Computed values

hydroxylated α-cristobalite SiO2(101) (4.9 OH/nm², single silanols), etch step (*O)2HfF2 + HF(g) + H2O(g) → (*O)HfF3 + *OH + H2O(g) (HF breaking the Hf-O back bond, with H2O as the proton's relay; once the site has reacted with 1 HF; Hf in place of the reacting Si atom; the site also has a dative bond to *OH), 1.63 nm² supercell
functional: HSE06-D3(BJ)//r2SCAN+rVV10
remark: the path runs on past a lower adduct
calculated gap of the thin slab with its surface states (after the step, with any gaseous product gone): 7.55 eV
highest occupied level of the slab (after the step, with any gaseous product gone, relative to vacuum): -9.19 eV
lowest unoccupied level of the slab (after the step, with any gaseous product gone, relative to vacuum): -1.64 eV

SiCl4 adsorbed on Si-terminated MnP-type RhSi(011) (axes b < a < c) precovered with 3.8 PF3 per nm², 1.58 nm² cell
functional: RPBE//rev-vdW-DF2
remark: the same calculation in rev-vdW-DF2 missed its lab check on clean surfaces
adsorption energy (negative if bound): 0.30 eV
change in adsorption energy from the clean surface (positive if weaker): 0.02 eV

amorphous 3:1:1 indium-gallium-zinc oxide, Zn atom (bonded to 4 O; 2.89 Å from the defect) at an O vacancy (charge 0; the missing O was bonded to 3 In and 1 Zn; nearest metals In at 2.0 Å, In at 2.1 Å, Zn at 2.5 Å, In at 2.7 Å and Zn at 2.9 Å)
functional: DFT (r2SCAN)
remark: not checked against measurements; a learned potential made the glass; it may ionize in a larger cell; with the core hole its sign may differ
initial-state Zn 1s binding-energy shift (relative to its element's mean in the defect-free film): 0.11 eV
initial-state Zn 1s binding-energy shift (relative to the same atom without the defect): -0.02 eV

4H-SiC(0001) surface with each topmost Si atom terminated by one H, band of the torsion of CH3 bonded to N (mixed with the skeletal bend at Hf bonded to three N and Si; rock of CH3 bonded to N; 4 modes per cell) at the reacting site after the step Si-H* + Hf(NMe2)4 → Si-Hf(NMe2)3* + HNMe2, 1.0 nm² supercell
functional: DFT (PBEsol)
remark: not checked against measurements; the product may have lower forms
infrared intensity (per cell, field normal to the surface): 18 km/mol

shorted parallel-plate capacitor made of (0001)-oriented WZ AlN and (111)-oriented, titanium-terminated TiN electrodes, 8 cation planes thick, rock-salt TiN strained to fit the film, abrupt single-domain model, with 1/3 N removed for each outermost cation at its top interface, polarized away from the top interface
functional: r2SCAN+rVV10
remark: not checked against measurements; sensitive to spin in the reference capacitor
shift of the top interface's electron barrier from the stoichiometric interface's: -0.92 eV

luzonite Ga0.75Al0.25As, Li interstitial, atomically ordered alloy
functional: r2SCAN with HSE06 band edges
remark: a lower state may be missing
highest stable charge: 1 e
lowest stable charge: 0.00 e

gas-phase dissociative ionization e⁻ + CrO2(OEt)2 → CrO2(OEt) + OEt⁺ (rearranged) + 2 e⁻
functional: PBE0-D3(BJ)//ωB97X-D3(BJ)
remark: not checked against measurements; the double hybrid and the other functionals disagree
thermochemical threshold energy at 0 K: 9.23 eV

pristine monoclinic ZrO2(-111), ligand transfer O* + COCl2 → O-COCl* + Cl*, which hands Cl to a top Zr atom (originally bonded to 6 O), surface unit cell of 1.33 nm²
functional: HSE06-D3(BJ)//r2SCAN+rVV10
remark: not checked against measurements
adsorption energy before reaction (negative if bound): -0.86 eV
reaction energy (from the separated reactants to the product): -3.07 eV